First-principles data

- lead dibromide (PbBr₂) [Pnma], on the lattice of PbCl2: GW (G0W0@r2SCAN) theoretical smallest direct gap 4.169 eV
- Mo₂S₂SeTe, nanosheet: HSE06 theoretical smallest direct gap 1.911 eV
- TlAsP₂S₆ [P2₁]: MN15 theoretical smallest direct gap 4.096 eV
- Ba₄SbTe₂Br [I4/mmm]: HSE06 theoretical smallest direct gap 1.266 eV, shear modulus (Hill average) 16.07 GPa, Young's modulus (Hill average) 40.23 GPa, elastic constant C11 68.62 GPa, elastic constant C12 9.06 GPa, elastic constant C13 9.25 GPa
- C2H12F6N6Ti [C2/m], at 4 GPa: sX-LDA theoretical smallest direct gap 3.587 eV
- BWO (Bi₂WO₆) [Aea2], -1.5% biaxial strain in the (001) plane: HSE06 theoretical smallest direct gap 3.422 eV, energy relative to the unstrained cell 3.740 meV/atom, mean in-plane stress, positive in tension -2.825 GPa
- cubic CaSiO3 perovskite [Pm-3m], -1.5% biaxial strain in the (001) plane: r2SCANh theoretical smallest direct gap 7.195 eV, energy relative to the unstrained cell 6.042 meV/atom, mean in-plane stress, positive in tension -6.888 GPa
- BaScSnF [P4/nmm]: HSE06 theoretical smallest direct gap 1.128 eV
- Al₄PAsSb₂ [Cm], +3% uniaxial strain along [001], other dimensions held: RS-DDH theoretical smallest direct gap 1.525 eV
- BaAgAlF6 [P312], at 1.5 GPa: DSH theoretical smallest direct gap 8.587 eV
- Al2WO6 [P-31m]: TASK theoretical smallest direct gap 3.777 eV
- C₄H₁₀N₄O₂ [P2₁/c], +1.8% shear strain between [010] and [001]: SCAN0 theoretical smallest direct gap 6.753 eV
- β-dimagnesium silicate: M06-2X theoretical smallest direct gap 9.940 eV; vs measured: Mg2SiO4 (forsterite, Pnma): band gap 7.8 eV
- Sn₄S₆SeTe [R3m], +1.8% shear strain between [11-20] and [0001]: HSE06 theoretical smallest direct gap 1.038 eV, energy relative to the unstrained cell 0.650 meV/atom, shear stress 0.450 GPa
- Ca3La3As2PS3 [Cm]: TM theoretical smallest direct gap 1.088 eV
- C₂As₂F₁₂N₂Te₄ [P2₁/c], at 0.5 GPa: LDA theoretical smallest direct gap 1.599 eV
- ZrSeTe [I212121], -0.5% uniaxial strain along [010]: evGW0@r2SCAN theoretical smallest direct gap 2.680 eV, median energy of the optical transitions 5.125 eV
- TiSnSe4O12 [P-1]: sX-LDA theoretical smallest direct gap 4.285 eV
- C₁₆H₆S₆ [C2/c], at 1.5 GPa: EV93 theoretical smallest direct gap 1.679 eV
- Ga4As3Sb [P-43m]: SCAN0 (remark: doubtful: the cell isn't fully relaxed) theoretical smallest direct gap 1.514 eV; vs measured: GaAs0.75Sb0.25 (alloy, F-43m): band gap 1.08 eV (film, 300 K, photoemission)
- C11H12FIN4O3 [P1], at 1 GPa: HSE12s+SOC theoretical smallest direct gap 3.944 eV, hole mass (harmonic mean over directions) 2.099 m_e
- Ca2Ni2O5 [P4/mmm]: HSEsol (remark: doubtful) theoretical smallest direct gap 0.942 eV
- Ga₂TaSbO₈ [Cmmm], at 3 GPa: r2SCAN0 theoretical smallest direct gap 4.744 eV
- strontium metatantalate (SrTa₂O₆) [P4/mmm], +2% biaxial strain in the (001) plane, other dimensions held: PBEsol theoretical smallest direct gap 2.652 eV; vs measured: unstrained SrTa2O6 (orthorhombic, Pnma): band gap 4.4 eV